crystal	symmetry	system	method	computed bandgap [eV]
LuAg4	I4/m, tetragonal	-	optB88-vdW	0.00
Zr2TiS3Se3	R3, rhombohedral	+1% uniaxial strain along [11-20]	HSE06+D3	0.95
RbNa2Bi	Fm-3m, cubic	-	r²SCAN	0.55
Pd8Ga2Bi	C2/m, monoclinic	-	HSE06	0.00